DFT results

DFT-r2SCAN gives NbLi7O6 in R3 (under biaxial strain of +1% in the (11-20) plane) a hole effective mass (harmonic mean over directions) of 1.285 m_e, a strain energy Es of 0.882 meV/atom and a mean in-plane normal stress in the tension-positive convention of 1.974 GPa. DFT-r2SCAN predicts that AlCrY2O6 in P4/mmm (remark: not the ground state) has a hole effective mass (harmonic mean over directions) of 1.566 m_e, a shear modulus (VRH average) of 130.6 GPa, a Hill-averaged Young's modulus of 326.1 GPa, a stiffness matrix element C11 of 387.7 GPa, a stiffness matrix element C12 of 158.4 GPa and a stiffness matrix element C13 of 103.8 GPa. DFT-PBEsol gives As2TeSeBr2 in Pm a hole effective mass (harmonic mean over directions) of 0.873 m_e. DFT-r2SCAN gives Na3VTe4 in R3m a hole effective mass (harmonic mean over directions) of 0.355 m_e, a shear modulus (VRH average) of 2.64 GPa, a Hill-averaged Young's modulus of 7.57 GPa, a stiffness matrix element C11 of 23.06 GPa and a stiffness matrix element C12 of 16.27 GPa. DFT-PBEsol predicts that ZrSrF6 in Fm-3m (remark: doubtful) has a hole effective mass (harmonic mean over directions) of 5.886 m_e. DFT-r2SCAN predicts that Zn2CdMg3S6 in Cm has a hole effective mass (harmonic mean over directions) of 0.719 m_e. GLLB-SC predicts that CTe2 in Pbcn (remark: doubtful) has a hole effective mass (harmonic mean over directions) of 0.501 m_e. DFT-r2SCAN gives IrMgCsCl6 in P312 (remark: doubtful) a hole effective mass (harmonic mean over directions) of 3.690 m_e. DFT-r2SCAN predicts that KAgO2 in C2/m has a hole effective mass (harmonic mean over directions) of 1.787 m_e and a relative energy E_rel (reference: Pmmm structure) of 11.82 meV/atom. AK13 predicts that BaAl2O4 in P6322 (+2.4% uniaxial strain along [0001], other dimensions held) (remark: doubtful) has a hole effective mass (harmonic mean over directions) of 2.495 m_e. rev-vdW-DF2 predicts that CaSrAs4O8 in Cm has a hole effective mass (harmonic mean over directions) of 1.088 m_e and a median optical excitation energy of 7.152 eV. EV93 gives C4Cl4S3 in P-1 (at 2 GPa) a hole effective mass (harmonic mean over directions) of 3.532 m_e. DFT-r2SCAN predicts that Al4Ga2InN7 in R3m has a hole effective mass (harmonic mean over directions) of 0.777 m_e. DFT-PBEsol predicts that ZrTiNi2Si2 in R3m has a hole effective mass (harmonic mean over directions) of 1.019 m_e. r2SCAN+D3(BJ) predicts that Li3GaN2 in Ia-3 (-2% biaxial strain in the (110) plane) has a hole effective mass (harmonic mean over directions) of 0.746 m_e. DFT-r2SCAN gives V2Cu6S4TeSe3 in Cm (under biaxial strain of +1% in the (001) plane) a hole effective mass (harmonic mean over directions) of 0.578 m_e, a strain energy Es of 0.801 meV/atom and a mean in-plane normal stress in the tension-positive convention of 0.727 GPa.